DFT results

Crystal	Symmetry	Functional	Result
beta-BaV$_2$(P$_2$O$_7$)$_2$	-	r²SCAN+U	valence-band effective DOS at room temperature 2.6e+20 cm^-3; valence-band separation E$_{v1}$ − E$_{v2}$ within the VBM spin channel 0.10 eV; energy distance to the opposite-spin VBM 1.88 eV
NiNbO$_4$	P2/c	r²SCAN+U	valence-band effective DOS at room temperature 1e+20 cm^-3; valence-band separation E$_{v1}$ − E$_{v2}$ within the VBM spin channel 0.20 eV; energy distance to the opposite-spin VBM 0.22 eV
Cs$_2$MnW$_3$O$_{12}$	R$\bar{3}$m	r²SCAN+U	valence-band effective DOS at room temperature 4.7e+20 cm^-3; valence-band separation E$_{v1}$ − E$_{v2}$ within the VBM spin channel 0.00 eV; energy distance to the opposite-spin VBM 0.02 eV
RbV(SO$_4$)$_2$	P$\bar{3}$	r²SCAN+U	valence-band effective DOS at room temperature 6.3e+20 cm^-3; valence-band separation E$_{v1}$ − E$_{v2}$ within the VBM spin channel 0.09 eV; energy distance to the opposite-spin VBM 1.56 eV
Pu(PO4)F	Pnma	r²SCAN	valence-band effective DOS at room temperature 1.6e+20 cm^-3; valence-band separation E$_{v1}$ − E$_{v2}$ within the VBM spin channel 0.00 eV; energy distance to the opposite-spin VBM 0.73 eV
La$_3$UO$_7$	Cmcm	r²SCAN+U	valence-band effective DOS at room temperature 1.3e+21 cm^-3; valence-band separation E$_{v1}$ − E$_{v2}$ within the VBM spin channel 0.00 eV; energy distance to the opposite-spin VBM 1.05 eV
tetragonal barium uranium sulfide Ba₂US₆	#137	r²SCAN+rVV10	valence-band effective DOS at room temperature 1.1e+20 cm^-3; valence-band separation E$_{v1}$ − E$_{v2}$ within the VBM spin channel 0.00 eV; energy distance to the opposite-spin VBM 0.97 eV
Nd$_3$EuO$_4$Cl$_4$	Pmm2	r²SCAN	valence-band effective DOS at room temperature 2.3e+20 cm^-3; valence-band separation E$_{v1}$ − E$_{v2}$ within the VBM spin channel 0.00 eV; energy distance to the opposite-spin VBM 0.36 eV
K2NiPd3F12	P1	r²SCAN+U	valence-band effective DOS at room temperature 1.4e+20 cm^-3; valence-band separation E$_{v1}$ − E$_{v2}$ within the VBM spin channel 0.59 eV; energy distance to the opposite-spin VBM 0.02 eV
SrEu(CN$_2$)I$_2$	Cm	r²SCAN	valence-band effective DOS at room temperature 3e+21 cm^-3; valence-band separation E$_{v1}$ − E$_{v2}$ within the VBM spin channel 0.00 eV; energy distance to the opposite-spin VBM 2.97 eV
V4O5F7	P1	r²SCAN+U	valence-band effective DOS at room temperature 1.8e+20 cm^-3; valence-band separation E$_{v1}$ − E$_{v2}$ within the VBM spin channel 0.10 eV; energy distance to the opposite-spin VBM 1.65 eV
Ti$_4$O$_3$F$_9$	C2	r²SCAN+U	valence-band effective DOS at room temperature 1.1e+20 cm^-3
Cs$_4$La$_3$NpS$_8$	R$\bar{3}$m	r²SCAN+rVV10	valence-band effective DOS at room temperature 2.1e+20 cm^-3; valence-band separation E$_{v1}$ − E$_{v2}$ within the VBM spin channel 0.00 eV; energy distance to the opposite-spin VBM 1.72 eV
CsNpBr$_6$	C2/c	r²SCAN+rVV10	valence-band effective DOS at room temperature 2.5e+20 cm^-3; valence-band separation E$_{v1}$ − E$_{v2}$ within the VBM spin channel 0.00 eV; energy distance to the opposite-spin VBM 0.47 eV
KCrV$_2$O$_7$	P2/c	r²SCAN+U	valence-band effective DOS at room temperature 1.4e+21 cm^-3; valence-band separation E$_{v1}$ − E$_{v2}$ within the VBM spin channel 0.00 eV; energy distance to the opposite-spin VBM 1.10 eV
K$_2$RuBr$_2$F$_4$	C2/m	r²SCAN	valence-band effective DOS at room temperature 1e+20 cm^-3; valence-band separation E$_{v1}$ − E$_{v2}$ within the VBM spin channel 1.62 eV; energy distance to the opposite-spin VBM 0.55 eV